Calculated properties

Formula; Symmetry; Theory; Computed electronic band gap Eg with SOC included [eV]
La6RuAu5; Immm; r2SCAN; 0.00
RuAu3Zn6; P2_1/m; r2SCAN; 0.00
Ca4RuSn; C2/c; r2SCAN; 0.00
RbCuPa2S5; I4/mcm; r2SCAN; 0.00
PdPt4Au; P4/mmm; r2SCAN; 0.00
Au2MnSn; P4/mmm; r2SCAN; 0.00
MgIn2Sn; P4/mmm; r2SCAN; 0.00
NiPt2Zn3; P4/mmm; r2SCAN; 0.00